DFT results

Compound & System & Theory & Wiberg bond order from Pb to ammonia & Wiberg bond order from Pb to hydroxide & Wiberg bond order from Pb to water \\
\hline
[Pb(NH$_{3}$)(OH)(H$_{2}$O)$_{2}$]⁺ cation in water & distorted seesaw, singlet & ωB97M-V/SMD//B3LYP-D4 with no outer waters & 0.39 & 0.59 & 0.18 \\